Within HISS, a C dangling bond (backed by three Si) with added SH near the interface of SiO2 on the polar faces of 4H-SiC (0.9 Å deep in 4H-SiC, interface 2, C-face (000-1) 4H-SiC/SiO2) (remark: one site in one model; a lower structure may be missing; the same calculation in HSE06 missed its lab check) is found to have a +1/0 trap level above the valence band edge of 4H-SiC of 0.57 eV.